DFT results

Compound & Symmetry & Theory & Result \\
\hline
RuNbP & No. 62 & r²SCAN & ρλ along the worst axis 66.5 ×10⁻¹⁶ Ω m² \\
Bi$_{4}$Pt$_{4}$Ba$_{3}$ & No. 2 & r2SCAN+rVV10 & ρλ along the worst axis 33.0 ×10⁻¹⁶ Ω m² \\
ScHf3Zn8 & P3m1 & r²SCAN & ρλ along the worst axis 20.0 ×10⁻¹⁶ Ω m²; spin polarization of the current -15 % \\
Zn$_{3}$NiMg$_{2}$ & No. 166 & r²SCAN & ρλ along the worst axis 14.9 ×10⁻¹⁶ Ω m² \\
SnIn$_{2}$Au$_{2}$ & No. 63 & r²SCAN & ρλ along the worst axis 23.5 ×10⁻¹⁶ Ω m² \\
SnAg$_{3}$Sr$_{3}$ & No. 12 & r²SCAN & ρλ along the worst axis 110 ×10⁻¹⁶ Ω m² \\
ZrHf$_{2}$Ge & No. 63 & r²SCAN & ρλ along the worst axis 38.4 ×10⁻¹⁶ Ω m² \\
Ga$_{5}$Zn$_{2}$Sc$_{4}$ & No. 10 & r²SCAN & ρλ along the worst axis 20.0 ×10⁻¹⁶ Ω m² \\
Au4AlSn5 & C2/m & r²SCAN & ρλ along the worst axis 29.9 ×10⁻¹⁶ Ω m² \\
SrYIrO6 & P-31c & r²SCAN & ρλ along the worst axis 79.3 ×10⁻¹⁶ Ω m²; spin polarization of the current 100 % \\
HfCuZn2 & Cmcm & r²SCAN & ρλ along the worst axis 17.4 ×10⁻¹⁶ Ω m² \\
Mn$_{2}$CrB$_{6}$ & No. 71 & r²SCAN & ρλ along the worst axis 78.2 ×10⁻¹⁶ Ω m² \\
AlAu & No. 62 & r²SCAN & ρλ along the worst axis 18.6 ×10⁻¹⁶ Ω m² \\
SnZr$_{5}$Sb$_{3}$ & No. 193 & r²SCAN & ρλ along the worst axis 23.3 ×10⁻¹⁶ Ω m² \\
Ca3PtSn3Bi2 & P-62m & r2SCAN+rVV10 & ρλ along the worst axis 31.2 ×10⁻¹⁶ Ω m² \\
Ce$_{5}$ON$_{4}$ & No. 71 & r²SCAN & ρλ along the worst axis 22.6 ×10⁻¹⁶ Ω m² \\
Sn$_{2}$Cu$_{5}$Ti & No. 123 & r²SCAN & ρλ along the worst axis 21.4 ×10⁻¹⁶ Ω m² \\
Sc5MgAg3 & P63/mcm & r²SCAN & ρλ along the worst axis 29.6 ×10⁻¹⁶ Ω m²; spin polarization of the current 21 % \\
PdNbAs$_{2}$ & No. 62 & r²SCAN & ρλ along the worst axis 38.7 ×10⁻¹⁶ Ω m² \\
CaCu2Au10 & Fmmm & r²SCAN & ρλ along the worst axis 16.7 ×10⁻¹⁶ Ω m² \\
NiIrGe2 & Pmn21 & r²SCAN & ρλ along the worst axis 58.6 ×10⁻¹⁶ Ω m² \\
RhCoSc$_{2}$ & No. 123 & r²SCAN & ρλ along the worst axis 25.4 ×10⁻¹⁶ Ω m² \\
TiAg$_{6}$F$_{12}$ & No. 148 & r²SCAN & ρλ along the worst axis 224 ×10⁻¹⁶ Ω m²; spin polarization of the current -100 % \\
RuLa$_{4}$Ca & No. 11 & r²SCAN & ρλ along the worst axis 34.5 ×10⁻¹⁶ Ω m²; spin polarization of the current -14 % \\